formula  symmetry  method  result
K3La3ZrS8  R-3m  r2SCAN+rVV10  convex hull distance ΔE<sub>hull</sub> 34 meV per atom; E<sub>coh</sub> per atom 5.18 eV atom⁻¹; crystallographic density D<sub>x</sub> 3.34 g/cm³
trigonal Ni<sub>2</sub>IBr<sub>3</sub>  P-3m1, no. 164  r2SCAN+U+rVV10  convex hull distance ΔE<sub>hull</sub> 10 meV per atom; crystallographic density D<sub>x</sub> 5.27 g/cm³; formation energy with SOC -0.553 eV atom⁻¹